Computed values

[r2SCAN] monoclinic hafnium oxide (P2_1/c), W at an interstitial site (W(i)), net magnetization 0 μB (q = +4), 1 μB (q = +3) (remark: the spin is unsure; a lower electronic state was found; such values missed their lab check): FWHM at 0 K of the luminescence from electron capture by a centre of charge +4 = 0.48 eV
[r2SCAN] 4H-silicon carbide, O–Si complex (O(i)–Si(C)), C k-site, spin moment 0 μB at q = +2, 1 μB at q = +1, not the ground-state structure at q = +2 but a metastable one (remark: one charge is never the lowest (negative U); such values missed their lab check): FWHM at 0 K of the luminescence from electron capture by a centre of charge +2 = 0.26 eV
[r2SCAN] wurtzite AlN (P63mc), vacancy of Al next to a vacancy of N, net spin 0 μB at charge 0 and 1 μB at charge -1 (remark: a lower electronic state was found; such values missed their lab check): FWHM at 0 K of the luminescence from electron capture by a centre of charge 0 = 0.55 eV, photoluminescence linewidth at 0 K for recombination of a valence-band hole with the defect in charge state -1 = 0.41 eV
[HSE06] alpha-Al2O3 (R-3c), interstitial Ag, net spin 2 μB at charge +3 and 1 μB at charge +2 (remark: the same atoms are lower as another defect; such values missed their lab check): FWHM at 0 K of the luminescence from electron capture by a centre of charge +3 = 0.74 eV
[HISS] monoclinic zirconia (P2_1/c), Pt substituting for Zr (Pt(Zr)), M_tot = 1 μ_B at q = -1, M_tot = 0 μ_B at q = -2, metastable state at q = -1 (remark: one charge is never the lowest (negative U); such values missed their lab check): FWHM at 0 K of the luminescence from electron capture by a centre of charge -1 = 0.51 eV
[DD-r2SCAN] diamond cubic Si (Fd-3m), Au on Si's site next to Sn on Si's site, net spin 2 μB at charge +1 and 1 μB at charge 0 (remark: the spin is unsure; such values missed their lab check): photoluminescence linewidth at 0 K for recombination of a valence-band hole with the defect in charge state 0 = 0.10 eV
[DD-r2SCAN] ordered Hf0.5Zr0.5O2 (Pc), vacancy–Si complex (Vac(O)–Si(Hf)), O site, CN = 2 Hf + 1 Zr, ⟨d⟩ = 2.11 Å, M = 1 μB (q = +1) and 0 μB (q = 0), metastable geometry for q = +1 (remark: it has rearranged away from the named sites; one charge is never the lowest (negative U); the host also self-traps holes; such values missed their lab check): photoluminescence linewidth at 0 K for recombination of a valence-band hole with the defect in charge state 0 = 0.56 eV
[DD-r2SCAN] wurtzite GaN (P63mc), Ca on Ga's site next to a vacancy of Ga, net spin 1 μB at charge +1 and 0 μB at charge 0 (remark: the same atoms are lower as another defect; such values missed their lab check): FWHM at 0 K of the luminescence from electron capture by a centre of charge +1 = 0.42 eV
[HSE06] β-silicon nitride, H–Ti complex (H(i)–Ti(Si)), M_tot = 1 μ_B at q = 0, M_tot = 0 μ_B at q = -1, metastable state at q = -1 (remark: a lower electronic state was found; such values missed their lab check): photoluminescence linewidth at 0 K for recombination of a valence-band hole with the defect in charge state -1 = 0.63 eV
[DD-r2SCAN] hexagonal lanthanum oxide (P-3m1), Sb substituting for La (Sb(La)), M_tot = 1 μ_B at q = -1, M_tot = 0 μ_B at q = -2, metastable state at q = -1 (remark: one charge is never the lowest (negative U); the host also self-traps holes; such values missed their lab check): photoluminescence linewidth at 0 K for recombination of a valence-band hole with the defect in charge state -2 = 0.43 eV
[r2SCAN] cubic zinc telluride, Sn substituting for Zn (Sn(Zn)), net magnetization 1 μB (q = +1), 0 μB (q = 0) (remark: such values missed their lab check): FWHM at 0 K of the luminescence from electron capture by a centre of charge +1 = 0.14 eV, photoluminescence linewidth at 0 K for recombination of a valence-band hole with the defect in charge state 0 = 0.13 eV
[r2SCAN] cubic gallium phosphide, Pt substituting for Ga (Pt(Ga)), net magnetization 1 μB (q = 0), 0 μB (q = -1) (remark: the spin is unsure; a lower electronic state was found; such values missed their lab check): FWHM at 0 K of the luminescence from electron capture by a centre of charge 0 = 0.12 eV, photoluminescence linewidth at 0 K for recombination of a valence-band hole with the defect in charge state -1 = 0.13 eV